DFT results

CuC2N3 (Cmcm), (110) surface, ending in N over 2 C, from the bulk band edges by r²SCAN+rVV10 => conduction band minimum below the vacuum level 3.51 eV
(11-2) monoclinic Ca1 O5 Si1 Sn1 surface (No. 15), outermost layer O, subsurface O and O by r²SCAN => computed surface electronic gap 2.64 eV
Cu2ZnSi0.625Sn0.375S4 (No. 31), randomly substituted solid solution by r²SCAN => avg. NN spacing (Si–S) 2.16 Å, avg. NN spacing (Sn–S) 2.41 Å
(001) tetragonal Co1 Pt4 surface (No. 139), outermost layer Pt, subsurface Pt and Co by r²SCAN => workfunction 5.80 eV